Calculated properties

MgTi₃N (space group R3̄m)
functional: DFT (r2SCAN)
electronic DOS in a window of about ±0.4 eV centered on the Fermi energy: 0.707 states/eV per atom

In6Ga12As3Bi2Sb13 (space group Cm), close pair
functional: hybrid DFT (HSE06)
computed E_LUMO − E_HOMO: 0.020 eV